At the r2SCAN on HSE06 geometries level, substitutional osmium on the silicon site in beta-silicon nitride (P6_3/m, hexagonal) (charge -1, spin 1/2, about Cs symmetry) shows a net spin on all the N atoms of 0.29 electrons, a net spin on all the Os atoms of 0.63 electrons and a net spin on all the Si atoms of 0.08 electrons. According to HSE06, substitutional nitrogen on the oxygen site neighboring substitutional nitrogen on the oxygen site in anatase titania (I4_1/amd, tetragonal) (charge -1, spin 1/2, about C1 symmetry) (remark: this charge is never the stable one) has a net spin on all the N atoms of 0.89 electrons, a net spin on all the O atoms of 0.15 electrons and a net spin on all the Ti atoms of -0.04 electrons. At the HSE06 level, substitutional nitrogen on the oxygen site neighboring a vacancy on the yttrium sublattice in cubic yttria (Ia-3, cubic) (charge +1, spin 1/2, on the Y site with 6 O at a mean 2.28 Å, about C1 symmetry) shows a net spin on all the N atoms of 0.65 electrons, a net spin on all the O atoms of 0.33 electrons and a net spin on all the Y atoms of 0.02 electrons. According to r2SCAN on HSE06 geometries, substitutional nitrogen on the oxygen site neighboring substitutional zinc on the tin site in rutile stannic oxide (charge +2, spin 1/2, about C1 symmetry) has a net spin on all the N atoms of 0.60 electrons, a net spin on all the O atoms of 0.34 electrons, a net spin on all the Sn atoms of 0.03 electrons and a net spin on all the Zn atoms of 0.04 electrons.